Computed values

formula & case & theory & remark & result \\
\hline
clean Pt(111) & reaction [C4H7O]* + Hf(NMe2)4 → NMe2* + [C4H7O]Hf(NMe2)3* (Hf(NMe2)4 = tetrakis(dimethylamido)hafnium) at a full inhibitor layer of butanal (bound by butanal → C4H7O* + ½ H2; 5.4 per nm²), 1.67 nm² cell, gas at 10 Pa & transition-state theory on rev-vdW-DF2//r2SCAN+rVV10 & not checked against measurements; a structure isn't fully relaxed; from a constrained structure, not a true saddle; the reference layer relaxed to a lower form; with estimated vibrations & log10 of the rate constant of the reaction from the adsorbed state in s⁻¹ (250 °C) -23.4 \\
W-terminated WC(0001), bare & HfCl4 adsorbed on a full inhibitor layer of (dimethylamino)trimethylsilane (bound by SiMe3(NMe2) → SiC4H12N* + CH3*; 1.1 per nm²), 0.88 nm² cell, gas at 10 Pa & transition-state theory on optB88-vdW//r2SCAN+rVV10 & not checked against measurements; with estimated vibrations & log10 of the equilibrium fractional coverage by the intact molecule, ignoring reactions (250 °C) 0.0 \\